Compound, Symmetry, Case, Theory, Remark, Result
ordered InSe₀.₅S₀.₅, -, ultrathin sheet, DFT-PBEsol, -, reciprocal of the direction-averaged inverse hole effective mass 3.775 mₑ
rock-salt RbF, Fm-3m, +2% uniaxial strain along [001], PBEsol+D3(BJ), doubtful, reciprocal of the direction-averaged inverse hole effective mass 2.433 mₑ
BiAlB₂O₆, C2, -, GLLB-SC, doubtful, reciprocal of the direction-averaged inverse hole effective mass 2.467 mₑ
KAuH₃, I4/mmm, -, vdW-DF2, -, reciprocal of the direction-averaged inverse hole effective mass 0.357 mₑ; GH 10.49 GPa; isotropic Young's modulus in the Voigt–Reuss–Hill (VRH) scheme 26.69 GPa; elastic stiffness c11 30.42 GPa; elastic stiffness c12 17.05 GPa
Ba₅As₂OTe, P4/mmm, -, DFT-PBEsol, -, reciprocal of the direction-averaged inverse hole effective mass 0.250 mₑ; GH 20.87 GPa; isotropic Young's modulus in the Voigt–Reuss–Hill (VRH) scheme 52.80 GPa; elastic stiffness c11 79.23 GPa; elastic stiffness c12 19.98 GPa
C₅H₉NO₃S, P1, -, optB86b-vdW, -, reciprocal of the direction-averaged inverse hole effective mass 3.343 mₑ
ordered PbZn₃Se₂Te₁.₅S₀.₅, Fmm2, -, DFT-PBEsol, -, reciprocal of the direction-averaged inverse hole effective mass 0.878 mₑ
In4AlP4As, R3m, -, DFT-PBEsol, -, reciprocal of the direction-averaged inverse hole effective mass 0.137 mₑ